Computed values

| Compound | Symmetry | System | Method | Remark | Result |
|---|---|---|---|---|---|
| FeIrRhGe | F-43m, #216 | - | PBEsol | - | net magnetization 0.88 μB/atom |
| Al2S3 | Cc, #9 | - | PBE0 | - | highest zone-center phonon frequency of the computed cell 510.6 cm^-1 |
| ScCu3In2O6 | P-3m1 | - | GW (G0W0 from PBEsol) | - | computed minimum direct band gap 2.169 eV |
| AlGa3N3P | Cm, #8 | - | SevenNet-0 (machine-learned potential) | without LO-TO splitting | highest optical phonon frequency at Γ 573 cm^-1 |
| Hf2Mn3Fe | R-3m, #166 | ε_[0001] = +2%, uniaxial | PBEsol | - | a 4.791 Å; cell parameter along the c axis 12.35 Å; volumetric mass density 11.72 g/cm³; average distance from each atom to its closest neighbor 2.550 Å; shortest bond length from Mn to its first coordination sphere 2.396 Å; longest center-to-vertex distance in the Mn coordination polyhedron 2.479 Å |
| ordered CaHf0.5Zr0.5Sb2 | P2/m, #10 | - | HSE06 | - | enthalpy of formation -0.91 eV/atom |
| chalcopyrite AgAlTe2 | - | ε_biax = -1.6% in the (110) plane | PBEsol | - | lowest Γ-point phonon frequency excluding acoustic modes (imaginary reported as negative) 28.40 cm^-1 |
| Na2Ga2OSe3 | C2, #5 | - | r2SCAN+D4 | - | atomic volume 21.9 Å³ per atom |
| CaPb2Br2Cl4 | Cm | - | r2SCAN | doubtful: it includes the strain energy of another functional's geometry | enthalpy of formation -1.74 eV/atom |
| ordered Mg3Al0.5Ga0.5 | P4/mmm, #123 | - | PET-OMat-S (machine-learned potential) | - | lowest Γ-point phonon frequency excluding acoustic modes (imaginary reported as negative) 92.57 cm^-1 |
| Rb4AuBr3 | Cmmm, #65 | - | r2SCAN | - | volumetric mass density 3.872 g/cm³; average distance from each atom to its closest neighbor 3.462 Å; a 9.829 Å; b 13.88 Å; cell parameter along the c axis 4.897 Å; average bond length from Rb to its 6 closest atoms 3.469 Å |
| ordered Cd0.25Zn0.75S0.75Te0.25 | Cm, #8 | ε_[100] = +3%, uniaxial | Stillinger-Weber (force field) | - | atomic volume 23.4 Å³ per atom |
| ordered AgGaSe0.5S0.5Te | C2, #5 | - | r2SCAN | - | directionally averaged hole effective mass (harmonic mean) 0.328 m0; highest zone-center phonon frequency of the computed cell 319.0 cm^-1; alloy formation enthalpy from the I212121 parent compounds AgGaSeTe and AgGaSTe -0.634 meV/atom |
| In3AlAs3Sb | R3m | - | MACE-MPA-0 (machine-learned potential) | - | lowest Γ-point phonon frequency excluding acoustic modes (imaginary reported as negative) 32.67 cm^-1 |
| Al4N3P | Cm, #8 | - | revTPSS | doubtful: it includes the strain energy of another functional's geometry | enthalpy of formation -0.95 eV/atom |
| MoP | P63/mmc, #194 | - | HSE06 | doubtful: it includes the strain energy of another functional's geometry | enthalpy of formation -0.67 eV/atom |
| La2AsTe | R-3m, #166 | - | vdW-DF3-opt1 | - | enthalpy of formation -1.66 eV/atom |
| NbGe2 | Fddd | - | r2SCAN | - | DOS near EF (about ±0.2 eV) 0.342 states/eV per atom |
| GaSbS2 | P2/c, #13 | - | PBEsol | - | enthalpy of formation -0.41 eV/atom |
| TiNbMo3 | R3m, #160 | - | r2SCAN | - | atomic volume 16.1 Å³ per atom |
| In5GaS8 | I-4 | at 4 GPa | r2SCAN | - | lowest Γ-point phonon frequency excluding acoustic modes (imaginary reported as negative) -37.79 cm^-1 |
| CaMnAs | P4/nmm, #129 | - | BEEF-vdW | - | atomic volume 19.5 Å³ per atom |
| ScAlGa | Cmcm, #63 | - | PET-OMat-S (machine-learned potential) | - | atomic volume 18.4 Å³ per atom |
| Hf3Rh6Zn2Ga | Immm, #71 | - | OFR2 | - | DOS near EF (about ±0.4 eV) 0.462 states/eV per atom |
| W2IrRh | I4/mmm | - | r2SCAN | - | a 3.888 Å; cell parameter along the c axis 7.806 Å; volumetric mass density 18.65 g/cm³; average distance from each atom to its closest neighbor 2.749 Å |
| MgBeGe2As4 | I-4, #82 | - | r2SCAN | - | computed minimum direct band gap 1.117 eV |
| KAgF6 | R-3m, #166 | at 6 GPa | DD-RSH-CAM | - | computed minimum direct band gap 5.793 eV |
| LiAgGa2Se4 | I-4 | - | N12 | - | vL (polycrystal) 3.778 km/s; shear sound speed (polycrystalline) 1.961 km/s; Debye temperature from elastic constants 227.1 K |
| AlTe | Fm-3m, #225 | ε_[001] = +0.75%, uniaxial | SCAN | - | DOS near EF (about ±0.2 eV) 0.421 states/eV per atom; ⟨vF⟩ 10.34 10⁵ m/s; strain energy Es 0.334 meV/atom; uniaxial tensile stress (negative in compression) 0.674 GPa |
| Sr2AuO2Cl | R-3m, #166 | - | r2SCAN | without LO-TO splitting | highest optical phonon frequency at Γ 598 cm^-1 |
| LaGaSe2 | P21/m, #11 | - | PBEsol | - | directionally averaged hole effective mass (harmonic mean) 0.334 m0; Voigt–Reuss–Hill shear modulus 38.21 GPa; VRH Young's modulus 95.05 GPa; polycrystalline Poisson's ratio ν (Hill average) 0.244; vL (polycrystal) 4.213 km/s |
| Sr2Sc3InO8 | Cm, #8 | - | PBEsol | doubtful | directionally averaged hole effective mass (harmonic mean) 1.371 m0 |